According to PBE, the point defect N_O (next to 1 Ta and 2 W) in orthorhombic WTaO4 [Cmmm, orthorhombic] (x_N = 25%) (remark: doubtful: the cell's symmetry or starting geometry may have kept it from a lower structure) has an average DOS within approximately ±0.4 eV of the Fermi level of 0.499 states/eV per atom.